Computed values

Within r²SCAN shifted to the HSE06 gap, SrLuCuS3 (Cmcm, #63) is found to have an a-axis refractive index at 589 nm of 2.58, a refractive index n_b at 589 nm of 2.50 and a n (E ∥ c, λ = 589 nm) of 2.57.

Within r²SCAN shifted to the HSE06 gap, Ba3Mo2O9 (R-3c, #167) is found to have a real part of the refractive index at 589 nm with the electric field perpendicular to c of 2.22 and a n (E ∥ c, λ = 589 nm) of 2.09.

As2O2Cl6 (P21/c, #14) was studied in r²SCAN+rVV10 shifted to the HSE06 gap, where its refractive index at 589 nm in a direction 16° from the a axis equals 1.84, its refractive index n_b at 589 nm equals 1.86 and its refractive index at 589 nm at 38° to the c axis equals 1.91.

Within r²SCAN shifted to the HSE06 gap, AgC4PN4F2 (Pbcm, #57) is found to have an a-axis refractive index at 589 nm of 1.59, a refractive index n_b at 589 nm of 1.67 and a n (E ∥ c, λ = 589 nm) of 1.60.

Ca3Hf3MoN8 (R-3m) was studied in r²SCAN shifted to the HSE06 gap, where its real part of the refractive index at 589 nm with the electric field perpendicular to c equals 3.94 and its n (E ∥ c, λ = 589 nm) equals 3.31.

Li2CoCl4 (P2/m, #10) was studied in r²SCAN+U shifted to the HSE06 gap, where its refractive index at 589 nm at 52° to the c axis equals 1.77, its refractive index at 589 nm in a direction 32° from the a axis equals 1.78 and its refractive index n_b at 589 nm equals 1.80.

Na8Ti5O14 (P-1) was studied in r²SCAN shifted to the HSE06 gap, where its refractive index at 589 nm in a direction 14° from the b axis equals 1.94, its refractive index at 589 nm at 28° to the c axis equals 1.95 and its refractive index at 589 nm normal to the bc plane equals 1.96.

BiCu2InSe4 (I-42m, #121) was studied in r²SCAN+rVV10 shifted to the HSE06 gap, where its real part of the refractive index at 589 nm with the electric field perpendicular to c equals 4.12 and its n (E ∥ c, λ = 589 nm) equals 3.91.

Sn3I4Br2 (P-3m1, #164) was studied in r²SCAN+rVV10 shifted to the HSE06 gap, where its real part of the refractive index at 589 nm with the electric field perpendicular to c equals 2.78 and its n (E ∥ c, λ = 589 nm) equals 2.70.

Within r²SCAN shifted to the HSE06 gap, RaFe2OS2 (Pmmn, #59) is found to have an a-axis refractive index at 589 nm of 2.44, a refractive index n_b at 589 nm of 2.28 and a n (E ∥ c, λ = 589 nm) of 2.26.

Within r²SCAN shifted to the HSE06 gap, Sr2Cu2ZnO2S2 (I4/mmm, #139) is found to have a real part of the refractive index at 589 nm with the electric field perpendicular to c of 2.49 and a n (E ∥ c, λ = 589 nm) of 2.47.

Rb2ZrBr4Cl2 (I4/mmm) was studied in r²SCAN+rVV10 shifted to the HSE06 gap, where its real part of the refractive index at 589 nm with the electric field perpendicular to c equals 1.95 and its n (E ∥ c, λ = 589 nm) equals 1.89.

Within r²SCAN shifted to the HSE06 gap, SnNbF6 (C2/m, #12) is found to have a refractive index at 589 nm in a direction 16° from the a axis of 1.64, a refractive index at 589 nm at 15° to the c axis of 1.67 and a refractive index n_b at 589 nm of 1.71.

1T-Sc2CCl2 (P-3m1, #164) was studied in r²SCAN+rVV10 shifted to the HSE06 gap, where its real part of the refractive index at 589 nm with the electric field perpendicular to c equals 3.97 and its n (E ∥ c, λ = 589 nm) equals 2.64.

Ac(NO3)(OH)2 (P21) was studied in r²SCAN+rVV10 shifted to the HSE06 gap, where its refractive index at 589 nm nearly normal to the bc plane equals 1.68, its refractive index n_b at 589 nm equals 1.77 and its refractive index at 589 nm at 6° to the c axis equals 1.83.

Ba6N3HBr2 (P-3m1, #164) was studied in r²SCAN+rVV10 shifted to the HSE06 gap, where its real part of the refractive index at 589 nm with the electric field perpendicular to c equals 2.49 and its n (E ∥ c, λ = 589 nm) equals 2.52.

RbMnAsO (Pmc21, #26) was studied in r²SCAN shifted to the HSE06 gap, where its a-axis refractive index at 589 nm equals 2.19, its refractive index n_b at 589 nm equals 2.65 and its n (E ∥ c, λ = 589 nm) equals 1.99.

RbVOBr4 (C2, #5) was studied in r²SCAN+rVV10 shifted to the HSE06 gap, where its refractive index n_b at 589 nm equals 2.07, its index of refraction at 589 nm almost perpendicular to the ab-plane equals 2.61 and its refractive index at 589 nm in a direction 8° from the a axis equals 3.48.

Within r²SCAN+U shifted to the HSE06 gap, RbNa2MoF6 (Pnnm) is found to have an a-axis refractive index at 589 nm of 1.48, a refractive index n_b at 589 nm of 1.48 and a n (E ∥ c, λ = 589 nm) of 1.47.

Ce2Te4O11 (C2/c, #15) was studied in r²SCAN+U shifted to the HSE06 gap, where its refractive index at 589 nm at 46° to the c axis equals 1.94, its refractive index n_b at 589 nm equals 2.07 and its refractive index at 589 nm in a direction 31° from the a axis equals 2.15.

Sr2TiO3F2 (P4/nmm, #129) was studied in r²SCAN shifted to the HSE06 gap, where its real part of the refractive index at 589 nm with the electric field perpendicular to c equals 1.85 and its n (E ∥ c, λ = 589 nm) equals 1.84.

K2ZrSe3 (Cmcm, #63) was studied in r²SCAN+rVV10 shifted to the HSE06 gap, where its a-axis refractive index at 589 nm equals 2.30, its refractive index n_b at 589 nm equals 2.39 and its n (E ∥ c, λ = 589 nm) equals 3.20.

OsOF5 (Pna21, #33) was studied in r²SCAN+rVV10 shifted to the HSE06 gap, where its a-axis refractive index at 589 nm equals 1.96, its refractive index n_b at 589 nm equals 1.91 and its n (E ∥ c, λ = 589 nm) equals 2.01.

Li4Y3BiSe8 (R-3m) was studied in r²SCAN shifted to the HSE06 gap, where its real part of the refractive index at 589 nm with the electric field perpendicular to c equals 2.91 and its n (E ∥ c, λ = 589 nm) equals 2.75.

InGaAl2S6 (C2/c, #15) was studied in r²SCAN shifted to the HSE06 gap, where its refractive index n_b at 589 nm equals 2.32, its refractive index at 589 nm at 47° to the c axis equals 2.43 and its refractive index at 589 nm in a direction 21° from the a axis equals 2.47.

C10H14B2Cl4N2O4Pt (P-1, #2) was studied in r²SCAN+rVV10 shifted to the HSE06 gap, where its refractive index at 589 nm in a direction 24° from the b axis equals 1.68, its refractive index at 589 nm in a direction 45° from the a axis equals 1.87 and its refractive index at 589 nm at 34° to the c axis equals 1.91.

C2H10F7N2Ta (C2/c, #15) was studied in r²SCAN+rVV10 shifted to the HSE06 gap, where its refractive index at 589 nm at 29° to the c axis equals 1.50, its refractive index n_b at 589 nm equals 1.50 and its refractive index at 589 nm in a direction 46° from the a axis equals 1.52.

Within r²SCAN shifted to the HSE06 gap, ZrGe2O6 (P-31m) is found to have a real part of the refractive index at 589 nm with the electric field perpendicular to c of 2.00 and a n (E ∥ c, λ = 589 nm) of 2.01.

Within r²SCAN+rVV10 shifted to the HSE06 gap, Cs2Pb2S3 (P21/c, #14) is found to have an index of refraction at 589 nm almost perpendicular to the ab-plane of 2.55, a refractive index n_b at 589 nm of 2.58 and a refractive index at 589 nm in a direction 5° from the a axis of 2.90.

Within r²SCAN shifted to the HSE06 gap, La2Nd2O4Se3 (Amm2) is found to have an a-axis refractive index at 589 nm of 4.50, a refractive index n_b at 589 nm of 2.40 and a n (E ∥ c, λ = 589 nm) of 2.31.

Within r²SCAN+rVV10 shifted to the HSE06 gap, Ba2As2Te5 (P21) is found to have a refractive index at 589 nm in a direction 40° from the a axis of 3.34, a refractive index at 589 nm at 13° to the c axis of 3.56 and a refractive index n_b at 589 nm of 3.53.

Cr3TeI7 (P3m1) was studied in r²SCAN+U+rVV10 shifted to the HSE06 gap, where its real part of the refractive index at 589 nm with the electric field perpendicular to c equals 3.29 and its n (E ∥ c, λ = 589 nm) equals 3.36.